Simulation summary

| Formula | Space group | Case | Theory | Result |
|---|---|---|---|---|
| AlO<sub>3</sub>Sr | Pm-3m, #221 | - | WC | DOS within ~0.4 eV of E<sub>F</sub> 0.726 states/eV per atom |
| chalcopyrite AgGaTe<sub>2</sub> | - | Ti on the Ag site (TiAg), substituted fraction x = 1/8 | PBEsol+DMFT | maximum long-time d-shell magnetic moment in the paramagnetic phase 2.499 μ_B; largest instantaneous d-shell magnetic moment 2.704 μ_B |